## orthorhombic Pb2ZrTiO6 (No. 38), +3% equibiaxial strain in (001)
MACE-MPA-0 (machine-learned potential) results
cell volume per atom: 14.9 Å3/atom